Simulation summary

| Formula | Space group | experiment | Functional | Computed minimum direct band gap [eV] |
|---|---|---|---|---|
| zinc blende CdTe | F-43m, no. 216 | band gap 1.49 eV (zincblende, 298 K, direct) | B3PW91 | 1.867 |
| cubic K₂CsSb | - | band gap 1.0 eV | MS2 | 1.563 |